Simulation summary

- lithium silver bismuth iodide Li₂AgBiI₆ (space group R3, No. 146): HSE06 calculated band gap 3.40 eV
- Ir2Si (space group Fm-3m): r2SCAN atomic volume 14.7 Å³ per atom
- GeC₃ (space group Imm2, No. 44): PBEsol atomic volume 8.6 Å³ per atom
- Fe2CoPtNi2 (space group P4mm), -2.4% biaxial strain in the (110) plane, other dimensions held: PBEsol+DMFT largest long-lived d-shell local moment in the paramagnetic state 2.298 Bohr magnetons, maximum instantaneous local moment of a d shell 2.625 Bohr magnetons
- Sc-Hf-Ir-Rh compound ScHfIrRh (space group F4̄3m, No. 216): rSCAN density of states N(E) averaged over approximately E_F ± 0.2 eV 0.602 states/eV per atom, ⟨v_F⟩ 5.286 10⁵ m/s
- GaAlAsSb (space group R3m, No. 160), -3% biaxial strain in the (0001) plane: MGGAC calculated lowest direct bandgap 0.847 eV
- FeCu2Pt (space group P4/mmm): rev-vdW-DF2 density of states N(E) averaged over approximately E_F ± 0.4 eV 0.903 states/eV per atom, spin polarization P close to the Fermi level -69.13 %, maximum site-projected spin moment 2.925 Bohr magnetons
- HgBe₄Se₄Te (space group Imm2, No. 44): r2SCAN directional harmonic mean hole mass ⟨1/m_h*⟩⁻¹ 0.397 m_0